PBEsol on r2SCAN+rVV10 geometries predicts that perovskite CaZrO3 ((001) film at +3% biaxial strain, space group Cc, pseudocubic axes a ≤ b) (remark: not checked against measurements) has an average Born effective charge of O along the a axis of -2.66 e, a mean O BEC along b of -2.66 e and an average Born effective charge of O along the c axis of -2.69 e.

r2SCAN+rVV10 predicts that a neutral B atom on Ge's site in Ge(001)-(2×1)-Cl surface (1.28 nm² slab cell) has an average bond length between a B atom in the sixth atomic layer and its host neighbors of 2.15 Å, a mean length of the B atom's bonds to the host (in the ninth atomic layer) of 2.14 Å and a mean length of the B atom's bonds to the host (in the top atomic layer, without that site's Cl) of 2.08 Å.